formula	symmetry	case	method	remark	result
CdSe	Fm-3m	(001) surface, 14.2 Å film	DFT-PBEsol	-	work function 5.00 eV
ordered Ta0.5Nb0.5C	R-3m	(11-20) slab, thickness t = 4.7 Å	DFT-PBE	-	density of states within about 0.2 eV of the Fermi level 0.561 states/eV per atom
hexagonal zinc sulfide	-	Br substitutional on S (Br_S), 1 in every 18 substituted	PBE+D4	doubtful: it includes the strain energy of another functional's geometry	substitution energy 2.14 eV
ZrVCN	P3m1	P substitutional on N (P_N), 25% P substitution	DFT-PBEsol	-	density of states within about 0.4 eV of the Fermi level 0.626 states/eV per atom